Simulation summary

YB [#166]
functional: r²SCAN+D4
compression modulus: 84 GPa